DFT results

MACE-MPA-0 (machine-learned potential) run on Ce2NBi [P4/nmm, tetragonal] (remark: without LO-TO splitting) finished: highest Γ-point phonon frequency = 378 cm^-1
r²SCAN run on TlInZnSiTe4 [I222], +1.5% uniaxial strain along [100], other dimensions held (remark: without LO-TO splitting) finished: highest Γ-point phonon frequency = 345 cm^-1